DFT results

CaF2-type CoSi$_{2}$; PBE; average DOS within approximately ±0.2 eV of the Fermi level: 0.339 states/eV per atom; ⟨v$_{F}$⟩: 7.499 10⁵ m/s
rock-salt ZrN; r²SCAN; average DOS within approximately ±0.2 eV of the Fermi level: 0.316 states/eV per atom; ⟨v$_{F}$⟩: 10.69 10⁵ m/s
FeSb$_{2}$ [Pnnm]; PBEsol; average DOS within approximately ±0.2 eV of the Fermi level: 0.901 states/eV per atom; spin polarisation in the vicinity of the Fermi level: -68.49 %; maximum atom-resolved spin moment: 1.090 μ_B
SbTaS4 [Cm], at 4.5 GPa; vdW-DF-cx; average DOS within approximately ±0.2 eV of the Fermi level: 0.267 states/eV per atom
Nb2W3 [I4/mmm]; PBEsol; average DOS within approximately ±0.2 eV of the Fermi level: 0.509 states/eV per atom
SrBeTiPb$_{2}$ [P4/nmm], +1.5% biaxial strain in the (001) plane; PBE (remark: doubtful); average DOS within approximately ±0.2 eV of the Fermi level: 0.691 states/eV per atom; maximum atom-resolved spin moment: 1.043 μ_B; direction-averaged in-plane stress σ$_{ip}$ (positive for tension): 0.787 GPa
Cu$_{4}$MgGa [P$\bar{6}$m2], at 10 GPa; PBE; average DOS within approximately ±0.2 eV of the Fermi level: 0.220 states/eV per atom
Ni$_{3}$Cu$_{3}$Sn$_{2}$ [R3m]; revTPSS; average DOS within approximately ±0.2 eV of the Fermi level: 0.474 states/eV per atom